SnGeO<sub>2</sub> (Cm) was studied in rev-vdW-DF2, where its directionally averaged hole effective mass (harmonic mean) equals 1.089 m0.
Within r2SCAN meta-GGA, Cs<sub>3</sub>As<sub>5</sub>O<sub>9</sub> (P31m) is found to have a directionally averaged hole effective mass (harmonic mean) of 1.939 m0.
orthorhombic CaTiO3 (Pnma) was studied in DFT (PBEsol), where its directionally averaged hole effective mass (harmonic mean) equals 0.766 m0.
Within SCAN, SnZnO<sub>2</sub> (P4mm) (remark: doubtful) is found to have a directionally averaged hole effective mass (harmonic mean) of 1.102 m0.
Within r2SCAN+rVV10, Zn<sub>2</sub>GaAl<sub>3</sub>O<sub>8</sub> (Cm) (remark: doubtful) is found to have a directionally averaged hole effective mass (harmonic mean) of 1.882 m0.
HgSiNP (P3m1) was studied in rSCAN, where its directionally averaged hole effective mass (harmonic mean) equals 0.298 m0.
Within r2SCAN meta-GGA, CsGeBrI<sub>2</sub> (Cm) is found to have a directionally averaged hole effective mass (harmonic mean) of 0.104 m0.
Cs2Ge2Br3I3 (Pmmm) was studied in DFT (PBE), where its directionally averaged hole effective mass (harmonic mean) equals 0.071 m0, its G<sub>VRH</sub> equals 11.60 GPa and its Young's modulus (Voigt–Reuss–Hill average) equals 29.14 GPa.
SnGe<sub>4</sub>SiN<sub>8</sub> (Pm) was studied in DFT (PBEsol) (remark: doubtful), where its directionally averaged hole effective mass (harmonic mean) equals 5.221 m0.
Zr<sub>3</sub>SiO<sub>8</sub> (P2/m) (lattice parameters set to Ti<sub>3</sub>SiO<sub>8</sub> values) was studied in DFT (PBEsol) (remark: doubtful: a control may not isolate what it is meant to, or may not be quite as described), where its directionally averaged hole effective mass (harmonic mean) equals 2.132 m0.
Within DFT (PBE), ScCu2InO4 (P-3m1) (-3% biaxial strain in the (0001) plane, other dimensions held) (remark: doubtful) is found to have a directionally averaged hole effective mass (harmonic mean) of 1.276 m0 and a strain energy per atom of 21.32 meV atom⁻¹.
Sb<sub>2</sub>Ga<sub>2</sub>PAs<sub>3</sub> (Pm) was studied in DFT-LDA, where its directionally averaged hole effective mass (harmonic mean) equals 0.371 m0.
In<sub>3</sub>AlP<sub>4</sub> (P-43m) was studied in r2SCAN+D3(BJ)-ATM, where its directionally averaged hole effective mass (harmonic mean) equals 0.265 m0.
Within GFN1-xTB (tight binding), GeSi<sub>2</sub>N<sub>4</sub> (Pm) (uniaxially strained by +1.6% along [001]) is found to have a directionally averaged hole effective mass (harmonic mean) of 2.059 m0, a strain energy per atom of 1.841 meV atom⁻¹ and a uniaxial stress (+ tensile, − compressive) of 3.170 GPa.
Cs<sub>2</sub>PdF<sub>6</sub> (Fm-3m) (uniaxially strained by -2% along [111]) was studied in SCAN (remark: doubtful), where its directionally averaged hole effective mass (harmonic mean) equals 4.769 m0.
KBiTi2O6 (Fm-3m) (at 4 GPa) was studied in DFT (PBE) (remark: doubtful), where its directionally averaged hole effective mass (harmonic mean) equals 1.423 m0.
Li<sub>2</sub>GeMoO<sub>6</sub> (R-3) (external pressure of 2 GPa) was studied in optB88-vdW, where its directionally averaged hole effective mass (harmonic mean) equals 1.963 m0.
half-Heusler ScNiSb was studied in DFT (PBEsol) (remark: doubtful: the gap is so narrow that the bands may be inverted), where its directionally averaged hole effective mass (harmonic mean) equals 0.354 m0.
CdBeSSe (Pmm2) was studied in DFT-LDA, where its directionally averaged hole effective mass (harmonic mean) equals 0.326 m0.
Sc<sub>2</sub>InAlO<sub>6</sub> (R3) (biaxial ε<sub>∥</sub> = -1%, (0001) plane) was studied in DFT (PBEsol) (remark: doubtful: two programs disagree under PBEsol), where its directionally averaged hole effective mass (harmonic mean) equals 2.707 m0.
Within DFT (PBE), RbH<sub>8</sub>ScN<sub>4</sub> (P4/n) (lattice parameters set to RbH<sub>8</sub>AlN<sub>4</sub> values) is found to have a directionally averaged hole effective mass (harmonic mean) of 3.760 m0.
In<sub>2</sub>Ga<sub>3</sub>P<sub>5</sub> (R3m) was studied in r2SCAN meta-GGA, where its directionally averaged hole effective mass (harmonic mean) equals 0.253 m0.
alpha-antimony trioxide was studied in rev-vdW-DF2, where its directionally averaged hole effective mass (harmonic mean) equals 2.238 m0.
α-silicon nitride (uniaxially strained by +1.2% along [0001]) was studied in DFT-LDA, where its directionally averaged hole effective mass (harmonic mean) equals 1.425 m0.